DFT results

Q: What does r²SCAN+rVV10 give for BaPtAuSb<sub>2</sub> [P2<sub>1</sub>/m]?
A: The Sb 5s PDOS per atom integrated over occupied states is 1.8, the centre of gravity of the occupied Sb 5s states with respect to the Fermi energy is -9.64 eV, the Sb 5p PDOS per atom integrated over occupied states is 3.7 and the centre of gravity of the occupied Sb 5p states with respect to the Fermi energy is -3.53 eV.